r2SCAN gives orthorhombic Ga₆Rh₅Co (Immm) a per-atom electron population of the occupied Ga(4p) states of 2.1 and a band center ε_4p − E_F of occupied Ga states of -4.83 eV.
r2SCAN predicts that B33 AlZr has an unscreened Drude plasma frequency ħω_p of 4.47 eV, a lowest of the three principal unscreened plasma energies of 3.31 eV, a lowest plasmon excitation energy of 16.22 eV, a solar absorptivity of the opaque material of 48 %, a luminous transmittance T_lum for a 10 nm thin film of 30 % and an energy width ΔE of the hyperbolic window of 0.00 eV.
r2SCAN predicts that TlCd3O4 (Pmn21) has an E_form of -1.0 eV per atom.
r2SCAN gives Tl2Ag3(PO4)3 (C2/c) a linear pressure coefficient of E_g of 72.8 meV/GPa, a calculated hydrostatic deformation potential of the gap (dE_g/dlnV) of -5.81 eV, a calculated change in the smallest direct energy gap per unit volumetric strain of -5.41 eV and a modulus of hydrostatic compression of 79.9 GPa.
r2SCAN gives orthorhombic CuY₄Se₃ (Cmmm) a calculated E_g of 0.0 eV.
r2SCAN predicts that Mn3Ir4Ga (Pmmm) has an average QTAIM atomic volume of Mn of 9.3 Å^3, an average QTAIM atomic volume of Ir of 18.4 Å^3 and an average QTAIM atomic volume of Ga of 9.8 Å^3.
r2SCAN predicts that Ti2Ni3Cu2 (C2/m) has an average QTAIM atomic volume of Ti of 9.4 Å^3, an average QTAIM atomic volume of Ni of 12.8 Å^3 and an average QTAIM atomic volume of Cu of 13.8 Å^3.
r2SCAN predicts that tetragonal ScY₂LaO (P4/mmm) has an electronic DOS at the Fermi energy of 0.87 per eV per atom.